We ran transition-state theory on r²SCAN+rVV10 (no better than guessing on published processes) on the initial uptake of bis(ethylcyclopentadienyl)ruthenium after the inhibitor acetylacetone (enol) (100 Pa; a layer with a one-molecule gap in each cell wherever it stays) on bare Co(0001) versus methylated amorphous SiO2 (a model of SiOCH), with 2.8 Si-CH3 and 1.4 OH per nm² (precursor at 10 Pa) (remark: this method missed its lab check on sticking probabilities; first steps on ideal surfaces, not a film's selectivity; one patch of a glass that a learned potential made; the slab may have a lower form; this approach missed its lab check on selectivity; uptake on Co(0001) may be too high; uptake on SiOCH may be too high) and found that its log10 of the Co(0001)/SiOCH uptake rate ratio at 250 °C is 16.1 and its log10 of the Co(0001)/SiOCH uptake rate ratio at 350 °C is 12.7.